{"compound": "β-trisilicon tetranitride", "system": "Au atom occupying a Si lattice site (AuSi), minimum-energy configuration at every charge state", "method": "r²SCAN", "remark": "not checked against measurements", "algebraically smallest eigenvalue of P_ij, the elastic dipole tensor, in the -3 charge state with E_F at the valence-band edge (positive if the crystal expands) [eV]": 12.9, "middle principal elastic dipole moment at charge -3, Fermi level at VBM (sign convention: positive expands the crystal) [eV]": 23.8, "largest elastic dipole eigenvalue at charge -3, Fermi energy at the valence-band maximum (positive if the lattice expands) [eV]": 29.3}
{"compound": "4H-carborundum", "system": "H interstitial (H_i), minimum-energy configuration at every charge state", "method": "r²SCAN", "remark": "not checked against measurements", "algebraically smallest eigenvalue of P_ij, the elastic dipole tensor, in the +1 charge state with E_F at the valence-band edge (positive if the crystal expands) [eV]": -0.1, "middle principal elastic dipole moment at charge +1, Fermi level at VBM (sign convention: positive expands the crystal) [eV]": 1.9, "largest elastic dipole eigenvalue at charge +1, Fermi energy at the valence-band maximum (positive if the lattice expands) [eV]": 7.2}
{"compound": "monoclinic hafnium dioxide", "system": "pair made of a F atom occupying an O lattice site and a missing O atom (FO–VO), in the lowest-energy configuration along its migration path", "method": "DD-r²SCAN", "remark": "a rival form or path lies close; not checked against measurements", "algebraically smallest eigenvalue of P_ij, the elastic dipole tensor, in the +1 charge state with E_F at the valence-band edge (positive if the crystal expands) [eV]": -4.9, "middle principal elastic dipole moment at charge +1, Fermi level at VBM (sign convention: positive expands the crystal) [eV]": -1.5, "largest elastic dipole eigenvalue at charge +1, Fermi energy at the valence-band maximum (positive if the lattice expands) [eV]": 1.0}
{"compound": "sapphire (aluminium oxide)", "system": "Cd atom occupying an Al lattice site (CdAl), minimum-energy configuration at every charge state", "method": "DD-r²SCAN", "remark": "not checked against measurements", "algebraically smallest eigenvalue of P_ij, the elastic dipole tensor, in the -1 charge state with E_F at the valence-band edge (positive if the crystal expands) [eV]": 11.1, "middle principal elastic dipole moment at charge -1, Fermi level at VBM (sign convention: positive expands the crystal) [eV]": 26.4, "largest elastic dipole eigenvalue at charge -1, Fermi energy at the valence-band maximum (positive if the lattice expands) [eV]": 26.4}
{"compound": "diamond cubic Si", "space_group": "Fd-3m", "system": "interstitial N next to interstitial N, in its lowest form at each charge", "method": "DD-r²SCAN", "algebraically smallest eigenvalue of P_ij, the elastic dipole tensor, in the 0 charge state (positive if the crystal expands) [eV]": -3.8, "intermediate principal elastic dipole component, charge 0 (sign convention: positive = expansive) [eV]": 5.9, "largest eigenvalue of the defect force-dipole tensor at charge 0 (positive when the defect expands the lattice) [eV]": 22.7}
{"compound": "wurtzite gallium(III) nitride", "space_group": "P6_3mc", "system": "Mo atom occupying a Ga lattice site (MoGa), minimum-energy configuration at every charge state", "method": "DD-r²SCAN", "remark": "not checked against measurements", "algebraically smallest eigenvalue of P_ij, the elastic dipole tensor, in the +2 charge state with E_F at the valence-band edge (positive if the crystal expands) [eV]": 1.3, "middle principal elastic dipole moment at charge +2, Fermi level at VBM (sign convention: positive expands the crystal) [eV]": 9.3, "largest elastic dipole eigenvalue at charge +2, Fermi energy at the valence-band maximum (positive if the lattice expands) [eV]": 10.8}